Calculated properties

With r2SCAN+rVV10, we obtain for Rh₅CuIn₆ (011̄4) (P3̄m1, no. 164) a surface energy of 1.4 J/m².
With r2SCAN+U+rVV10, we obtain for CuSeO₄ (021) (Pnma, no. 62) a surface energy of 0.7 J/m².